Computed values

reaction Zr(CH2)(CH3)Cp2* → Zr(CH3)Cp2* + CH2* on Si-terminated ZrSi2(021) (axes c < a < b); optB88-vdW//rev-vdW-DF2 (remark: this method puts whole depositions too far uphill); energy change of the surface reaction, each species adsorbed on its own: 0.12 eV
TiSi2(001) (Strukturbericht C54, clean surface), surface Ti atom (bonded to 7 Si, and to Br of the adsorbate; level with the adsorbate-free surface's top heavy atom) beside adsorbed atomic Br, coverage 0.64 per nm²; r²SCAN+rVV10 (remark: the thin slab distorts; the surface is metastable, as it has a lower form; includes a rearrangement of the slab; a bond of the surface opens); shortest Ti–Si bond length: 2.59 Å; longest Ti–Si bond length: 2.83 Å; surface–adsorbate Ti–Br bond length: 2.77 Å
BiSbTe3 (P2/m), interstitial Mn, an ordered alloy; DD-RSH-CAM (remark: this charge state isn't settled); Mn–Te nearest-neighbour bond length for charge +2: 2.91 Å
initially bare bixbyite Y2O3(111), after adsorbing 3.1 HBr per nm², 1.94 nm² cell; RPBE//r²SCAN+rVV10 (remark: a rebuilt layer, which a real surface needn't reach); modification-induced vacuum level shift, measured against the potential deep inside the slab: 0.47 eV
the aqueous cleavage of the Si-O bond of SiH2(GeH3)-OH (a cluster model of SiGe) by HF2⁻, 3 further explicit waters, etchant at 1 mol/L, associative path; B3LYP-D4/C-PCM (remark: this method missed its lab check; rough, as its top isn't a saddle); Gibbs free energy increase at 25 °C between the two points that define the ωB97M-V barrier: 53.6 kJ mol⁻¹
extra H atom at an interstitial site near the amorphous La2O3/amorphous HfO2 interface, 5.2 Å into the amorphous HfO2 from interface 1, bonded to 1 O at charge +1, bonded to 3 Hf at charge -1; DFT (r2SCAN) (remark: one site in one model; the same calculation in HSE06 missed its lab check); +1/-1 trap level above the valence band edge of amorphous La2O3: 2.29 eV
diamond cubic Si (Fd-3m), Pt on Si's site next to S on Si's site, in its lowest form at each charge; hybrid DFT (HSE06) (remark: the spin is unsure); formation energy change ΔE_form of the defect in charge state 0 for a -1.5% hydrostatic change in cell volume: -45 meV; formation energy change ΔE_form of the defect in charge state 0 for a +1.5% hydrostatic change in cell volume: 41 meV; ΔE_f at -2% biaxial strain in the (001) plane, lowest-energy defect orientation, q = 0: -120 meV; ΔE_f at +2% biaxial strain in the (001) plane, lowest-energy defect orientation, q = 0: 34 meV; formation enthalpy change of the defect in charge state 0 with uniaxial loading along [110] to -1% strain, preferred orientation: -53 meV; formation enthalpy change of the defect in charge state 0 with uniaxial loading along [110] to +1% strain, preferred orientation: -20 meV
Ta(N(CH3)2)5(g) + CH3(g) → Ta(CH3NCH2)(N(CH3)2)4(g) + CH4(g); transition-state theory with Eckart tunneling on r²SCAN-D4//ωB97X-D3(BJ) (remark: not checked against measurements); log₁₀ of the rate coefficient in cm³ molecule⁻¹ s⁻¹ at 100 °C in the high-pressure limit: -14.7; log₁₀ of the rate coefficient in cm³ molecule⁻¹ s⁻¹ at 200 °C in the high-pressure limit: -14.4; log₁₀ of the rate coefficient in cm³ molecule⁻¹ s⁻¹ at 300 °C in the high-pressure limit: -14.1; log₁₀ of the rate coefficient in cm³ molecule⁻¹ s⁻¹ at 400 °C in the high-pressure limit: -13.9